First-principles data

At the SevenNet-0 (machine-learned potential) level, the V(O)⁰ defect in fluorite cerium(IV) oxide (24-atom cell, Ce-rich) shows a formation energy of -2.19 eV.